Simulation summary

KCrO2 (space group I-42d) / DFT (r2SCAN) / density 3.40 g/cm³ / cohesive energy 4.43 eV/atom / states at Fermi level 0.09 per eV per atom
Sb (space group I4/mcm) / DFT-PBE / density 6.93 g/cm³ / energy above competing phases 149 meV/atom / cohesive energy 2.55 eV/atom / states at Fermi level 0.48 per eV per atom [measured: Sb (rhombohedral, R-3m): cohesive energy = 63 kcal/mol (atomization enthalpy at 298 K); Sb (α, R-3m): density = 6.68 g/cm³]